Calculated properties

* loss of one H atom from adsorbed CH2C(O)CHC(CH2)O to the Rh(111) surface, leaving CH2C(O)CHC(CH)O* and H*, at a CO precoverage of 6.0 per nm², simulation cell of 1.01 nm² in the surface plane: harmonic transition-state theory on optB88-vdW//rev-vdW-DF2 (remark: the same calculation in rev-vdW-DF2 missed its lab check on clean surfaces' barriers) log10 of the forward rate constant in s⁻¹ (200 °C) 1.2, log10 of the forward rate constant in s⁻¹ (300 °C) 3.3, log10 of the forward rate constant in s⁻¹ (400 °C) 4.8, log10 of the backward rate constant in s⁻¹ (300 °C, per site at unit coverages) 6.9
* reaction Ru(acac)3* → Ru(CH3C(O)CHC(CH2)O)(acac)2* + H* on Ru(0001) precovered with 0.6 acac per nm², 1.59 nm² cell, acac: acetylacetonate: harmonic transition-state theory on r2SCAN+rVV10//rev-vdW-DF2 (remark: the same calculation in rev-vdW-DF2 missed its lab check on clean surfaces' barriers; may be too fast, as any rise to the separated fragments isn't counted) log10 of the forward rate constant in s⁻¹ (200 °C) 13.0, log10 of the forward rate constant in s⁻¹ (300 °C) 13.1, log10 of the forward rate constant in s⁻¹ (400 °C) 13.1
* Ti(NH)F* → Ti(HF)N* on N/Ti-terminated TiN(100): harmonic transition-state theory on rev-vdW-DF2 (remark: this method missed its lab check on barriers; probably too high; no saddle, and the path may rise further; a reactant or product has no intact minimum) log10 of the forward rate constant in s⁻¹ (200 °C) -15.1, log10 of the forward rate constant in s⁻¹ (300 °C) -10.0, log10 of the forward rate constant in s⁻¹ (400 °C) -6.3
* surface reaction CF3C(O)2CHC(CF3)O_ads → CHC(CF3)O_ads + CF3C(O)O_ads over Ir(211): harmonic transition-state theory on optB88-vdW//rev-vdW-DF2 (remark: the same calculation in rev-vdW-DF2 missed its lab check on barriers) log10 of the forward rate constant in s⁻¹ (200 °C) 9.2, log10 of the forward rate constant in s⁻¹ (300 °C) 9.9, log10 of the forward rate constant in s⁻¹ (400 °C) 10.4, log10 of the backward rate constant in s⁻¹ (300 °C, per site at unit coverages) -3.1